DD-r2SCAN predicts that the boron–aluminum complex (B$_{Si}$–Al$_{Si}$) in Si (spin-polarized, total moment 0 μB at charge state 0 and 1 μB at charge state -1) has a transition level above valence band (0/-1) of 0.08 eV and a transition level below conduction band (0/-1) of 1.06 eV.

RPBE//r2SCAN+rVV10 gives the etch step *TiF + HF(g) → *TiF-F + H (on 1 O) (HF splitting its H-F bond; once the site has reacted with 1 HF) on TiO$_{2}$ (rutile, P4₂/mnm, clean (110) surface) (simulation cell with a 1.15 nm² cross-section parallel to the surface) (remark: not checked against measurements; sensitive to the slab's thickness) an adsorption energy before reaction (negative if bound) of -0.22 eV and a reaction energy (from the separated reactants to the product) of -0.05 eV.

HSE06 gives a vacancy of O next to interstitial H in HfZrO4 (Pc) (on the O site with 1 Hf + 2 Zr neighbours at a mean 2.11 Å, net spin 1 μB at charge -2 and 0 μB at charge -3) (remark: the host also self-traps holes; such values missed their lab check) an emission width at 0 K (hole capture at charge -3) of 0.45 eV.

HSE06 gives a Si atom (bonded to 3 O at 1.63 to 1.68 Å and 1 Si at 2.58 Å; 1.4 Å from the defect's centre; 2.0 Å into the amorphous SiO2 from the interface) at an O vacancy (charge 0; 3.1 Å into the amorphous SiO2 from the interface) in a stack of amorphous ZrO$_{2}$/amorphous SiO$_{2}$ heterostructure (remark: one small model of the interface) an intrinsic-atomic-orbital (IAO) charge of Si (ground state) of 1.32 e.

LAK on r2SCAN geometries predicts that a Ga atom (bonded to 5 O; 2.64 Å from the defect) (the higher in coupling of 2 such) at an O vacancy holding two H (charge +2; as one H on metal and a hydroxyl; the missing O was bonded to 3 Ga; nearest metals Ga at 1.7 Å, Ga at 2.1 Å, Ga at 2.9 Å, Ga at 3.3 Å and Ga at 3.4 Å) in amorphous Ga2O3 (remark: such values missed their lab check; a learned potential made the glass) has a quadrupole coupling C_Q of ⁷¹Ga of -13.3 MHz.

HSE06 gives an As vacancy near the interface of HfO2 on In-terminated InAs(001) (5.0 Å into the InAs from interface 1, the upper cation-terminated (001) face of InAs against HfO2, at a site bonded to 4 In) (remark: one site in one model) a net spin moment (charge state +1) of 0.00 μB and a shortest distance across the vacancy, In-In (charge state +1) of 3.13 Å.

r2SCAN+rVV10 predicts that the reaction Ca-O + NH3 → Ca-NH2 + H-O of one molecule with one Ca-O bond in a-CaMgSi$_{2}$O$_{6}$ (a single representative Ca–O bond, 2.36 Å, whose attacked Ca has 6 O nearest neighbours and whose leaving O has 1 Si, 1 Mg and 1 Ca at angles of 104° and 129° to it) (remark: a learned potential made the glass; other bonds change too; the attacked bond doesn't fully break) has a zero-point correction to the transition-state energy (relative to the free gas and the empty glass) of 0.05 eV and a zero-point correction to the reaction energy (from the free gas and the empty glass) of 0.10 eV.

harmonic transition-state theory on rev-vdW-DF2 predicts that the reaction W(C6H6)2* + O* → W(cyclo[CCHCHCHCHCH])(C6H6)* + OH* on W(110) (remark: this method missed its lab check on barriers; an adsorbate's ring lies on the surface, and has nearly left its metal) has a log10 of the backward rate constant in s⁻¹ (300 °C, per site at unit coverages) of -26.5.

r²SCAN gives defect complex of C_O and H near the interface of amorphous HfO$_{2}$ on amorphous InGaZnO$_{4}$ (distance from interface 1 into the amorphous InGaZnO$_{4}$: 3.1 Å) (remark: one site in one model; includes a wider rearrangement of the stack; an unsure charge correction; the passivant doesn't stay bonded at the defect; its depth differs with its charge; not checked against measurements) a binding energy (positive if bound) relative to a free H atom (charge +6 before and after) of 0.10 eV, a binding energy (positive if bound) relative to a free H atom (Fermi level at the VBM of amorphous InGaZnO4) of 5.00 eV, a binding energy (positive if bound) relative to a free H atom (Fermi level at mid-gap of amorphous InGaZnO4) of 4.25 eV and a binding energy (positive if bound) relative to a free H atom (Fermi level at the CBM of amorphous InGaZnO4) of 3.49 eV.

r2SCAN with half a core hole gives an O atom (neighbours Zn at 1.95 Å (which has 4 O), Zn at 2.02 Å (4 O), In at 2.14 Å (5 O), In at 2.35 Å (5 O)) in non-crystalline In–Ga–Zn oxide with [In]:[Ga]:[Zn] = 2:1:3 (quenched structure 2, no defects, broadening of 1 eV, energy axis shifted so the ZnO peak matches experiment) (remark: such values missed their lab check; a learned potential made the glass) an onset of the O K-edge absorption (where the cross-section reaches 0.25 Mb) of 531.91 eV, a centroid of the O K-edge absorption (over 528 to 548 eV) of 538.33 eV, a peak energy of the O K-edge absorption (1st of 3 peaks) of 534.2 eV, a peak energy of the O K-edge absorption (2nd of 3 peaks) of 535.5 eV and a peak energy of the O K-edge absorption (3rd of 3 peaks) of 540.4 eV.

r2SCAN+rVV10 on r2SCAN geometries predicts that an additional tin atom in the amorphous TiO$_{2}$ matrix (E$_{F}$ halfway between the valence and conduction band edges) (remark: not checked against measurements; a learned potential made the glass) has a most stable charge state of 4 e.

LAK on r2SCAN geometries predicts that a Zn atom (bonded to 4 O; 3.18 Å from the defect) at interstitial H (charge -1; as a hydroxyl; nearest metals Zn at 2.5 Å, Ga at 2.5 Å, Zn at 2.5 Å, Ga at 2.7 Å and Zn at 3.0 Å) in non-crystalline In–Ga–Zn oxide with [In]:[Ga]:[Zn] = 1:3:6 (remark: such values missed their lab check; a learned potential made the glass; metals trap two of the electrons, and in HSE06 such forms are almost never as stable as charge +1; includes a lasting rearrangement of the glass) has a quadrupole coupling C_Q of ⁶⁷Zn of 35.2 MHz.

r²SCAN gives one additional H atom incorporated in an amorphous W$_{2}$C matrix (average over structural realizations) (remark: not checked against measurements; a learned potential made the glass) a zero-point correction to the solution energy at the most stable site (from H2 gas) of 0.06 eV, a zero-point correction to the activation energy of permeation (from H2 gas) of 0.07 eV and a zero-point correction to the activation energy of diffusion of 0.01 eV.

HSE06 predicts that the arsenic dangling bond (backed by two gallium atoms and one indium atom) with added fluorine near the interface of In$_{0.5}$Ga$_{0.5}$As(110) with Al$_{2}$O$_{3}$ (0.6 Å deep in In$_{0.5}$Ga$_{0.5}$As, from interface 1 at its top (110) face bordering Al$_{2}$O$_{3}$) (remark: one site in one model; the defect moves or rebonds away from this site; the site was built around H, so may be tight; a lower structure may be missing; the passivant doesn't stay bonded at the defect; its depth differs with its charge; not checked against measurements) has a binding energy (positive if bound) relative to interstitial F 8.0 Å into the In0.5Ga0.5As (Fermi level at mid-gap of In0.5Ga0.5As) of 1.87 eV and a binding energy (positive if bound) relative to interstitial F 8.0 Å into the In0.5Ga0.5As (Fermi level at the CBM of In0.5Ga0.5As) of 1.87 eV.

LAK on r2SCAN geometries predicts that an In atom (bonded to 6 O at 2.13 to 2.49 Å) in non-crystalline In–Ga–Zn oxide with [In]:[Ga]:[Zn] = 5:1:3 (defect-free, melt-quenched sample 5) (remark: such values missed their lab check, which had only other elements; a learned potential made the glass) has a quadrupole coupling C_Q of ¹¹⁵In of 139 MHz.

r2SCAN on HSE06 geometries gives the nitrogen–boron complex (N$_{O}$–B$_{Si}$) in sinoite (Si$_{2}$N$_{2}$O) (charge -1, spin 1/2, about C1 symmetry, nucleus: Si with 1 O at 1.63 Å and 3 N at 1.70 to 1.75 Å, 3.93 Å from the atom with the most spin) a net spin on the atom (in its Voronoi cell) of 0.005 electrons.

GGA-PBEsol predicts that interstitial B at the coincidence interface of RuAl(110) with O-terminated α-quartz SiO$_{2}$(0001) (solute coverage 1 atom per 1.26 nm², 10:6 coincidence cell, 0° rotation, SiO$_{2}$ strained 1.1% and -1%) (remark: not checked against measurements; an idealized interface, with no sites tried inside the SiO2; the partner has distorted; a lower, rearranged form isn't counted; the interface was relaxed in a higher electronic state) has a segregation energy from an interstitial site in bulk RuAl (negative if bound) (most stable site) of -1.23 eV.

LAK on r2SCAN geometries gives an O atom (bonded to 3 Ga and 1 Zn; 3.46 Å from the defect) at an O vacancy (charge 0; the missing O was bonded to 2 Ga and 2 Zn; nearest metals Ga at 1.6 Å, Ga at 1.8 Å, Zn at 2.5 Å, Zn at 2.6 Å and Zn at 2.8 Å) in amorphous ternary oxide containing gallium and zinc in a mole ratio of 2 to 1 (remark: such values missed their lab check; a learned potential made the glass) a quadrupole coupling C_Q of ¹⁷O of -0.93 MHz.

PBEsol ΔSCF on r2SCAN+rVV10 geometries gives an O atom (in CH3O; bonded to C, and to 2 Y of the surface) of reacted MeOH (split into CH3O (on Y) and H (on O)) on bare bixbyite Y2O3(111) (coverage 0.52 per nm²) (remark: not checked against measurements; other products may be lower) a core-level O 1s binding-energy shift (relative to O bonded to H and C in gaseous MeOH) of -3.45 eV.

LC-ωPBE-D3(BJ)/SMD//B3LYP-D4 gives the wet-etch reaction in which liquid water breaks the Si-Si bond of silicon modeled as a SiH(SiH$_{3}$)$_{2}$-SiH$_{3}$ cluster (direct pathway with no adduct intermediate, in pure water, 4 extra water molecules treated explicitly) (remark: this method missed its lab check; the change with temperature is unreliable) a log10 of the Eyring rate per bond in s⁻¹ (80 °C, in pure water) of -12.1 and a log10 of the Eyring rate per bond in s⁻¹ (160 °C, in pure water) of -9.1.

optB88-vdW//rev-vdW-DF2 gives the reaction CH3CH* → CH3C* + H* on Al-terminated NiAl(100) (remark: the same calculation in rev-vdW-DF2 missed its lab check) an activation barrier from the adsorbed reactant of 1.42 eV.

r2SCAN+rVV10 gives a single Sn adatom at a close-packed step of Ir(100) (remark: this method missed its lab check on barriers) a hopping barrier on the upper terrace of 0.763 eV, a hopping barrier along the step's foot of 0.572 eV, a barrier for descending the step by a hop, from its upper edge of 1.080 eV and a Ehrlich-Schwoebel barrier by a hop (descent saddle less terrace saddle) of 0.366 eV.

HSE06 predicts that the tantalum–gallium complex (Ta$_{Zr}$–Ga$_{Zr}$) in baddeleyite (ZrO$_{2}$) (charge -1, spin 1/2, about C1 symmetry, nucleus: O with 3 Zr at 2.14 to 2.25 Å and 1 Ta at 2.22 Å, 2.22 Å from the atom with the most spin) has an isotropic ¹⁷O hyperfine coupling a of 3.23 MHz, an axial ¹⁷O hyperfine coupling b (A∥ = a + 2b) of -2.21 MHz, a quadrupole coupling eQVzz/h of ¹⁷O of -1.52 MHz, a field-gradient asymmetry η of 0.46, a net spin on the atom (in its Voronoi cell) of 0.033 electrons and a net p spin on the atom (in its PAW sphere) of -0.001 electrons.

B3LYP-D4/C-PCM gives the first transition state in the aqueous cleavage of the Si-O bond of Si(OH)2-O in the ring Si(OH)2O(SiH2O)4 (a cluster model of SiO2) by HF2⁻ with NH4⁺ (3 further explicit waters, etchant at 1 mol/L, its parts already together, associative path; at this point: Si-F forms) a Si-O distance (bond to the leaving group) of 1.649 Å, a magnitude of the imaginary frequency of 147 cm-1, a Si-F distance (forming bond) of 2.218 Å and an angle between the forming bond and the bond to the leaving group of 81 degrees.